V_O with SH added, near the amorphous Al2O3/amorphous InGaZnO4 interface, 0.2 angstroms inside the InGaZnO4 (amorphous) from interface 1 by HISS (remark: one site in one model; the passivant doesn't stay bonded at the defect; not checked against measurements) => binding energy with respect to a gas-phase SH radical, positive when bound, with charge q = +1 before and after 3.24 eV, Eb(SH) (free-radical reference, EF = E_CBM of a-InGaZnO4, positive if bound) 2.39 eV